Calculated properties

compound, space group, case, theory, remark, isotropic ⁹¹Zr HFCC [MHz]
monoclinic ZrO2, P2_1/c, "tantalum–aluminum complex (Ta_Zr–Al_Zr), charge +1, spin 1/2, about C1 symmetry, nucleus: Zr with 7 O at 2.04 to 2.31 Å, 2.31 Å from the atom with the most spin", r2SCAN on HSE06 geometries, "a lower, rearranged state exists; the isotropic part is numerically unsure by about 3 MHz; the isotropic part lacks core polarization; in a test radical the isotropic part was over 25% off the all-electron value", 8.76
HfZrO4, Pc, "iron incorporated on the hafnium sublattice, polar orthorhombic phase, Hf and Zr in alternate (001) planes, charge +1, spin 5/2, about C1 symmetry, nucleus: Zr with 7 O at 2.03 to 2.25 Å, 3.31 Å from the atom with the most spin", r2SCAN on HSE06 geometries, "hardly checked against measurements for such a metal; a lower, rearranged state exists; the isotropic part is numerically unsure by about 3 MHz; the isotropic part lacks core polarization; in a test radical the isotropic part was over 25% off the all-electron value", -2.10